Simulation summary

Formula & Symmetry & Functional & Result \\
\hline
Ga4B6O15 & R3 & r²SCAN shifted to the HSE06 gap & refractive index at 589 nm (across c) 1.64; refractive index at 589 nm (along c) 1.67 \\
C$_{28}$H$_{28}$Br$_2$N$_4$O$_{10}$Zn & No. 2 & r²SCAN+rVV10 shifted to the HSE06 gap & refractive index at 589 nm (at 40° from a) 1.69; refractive index at 589 nm (at 28° from c) 1.79; refractive index at 589 nm (at 36° from b) 1.96 \\